## O hopping along Si²⁺-BH(for O)-Si⁴⁺ at a thick Si(001)/SiO2 interface, model F (across 25: Si-O-Si 159°) at +2.5% strain
HSE results
site energy difference (final site minus initial site): -0.286 eV
activation barrier Ea for the diffusion jump: 3.37 eV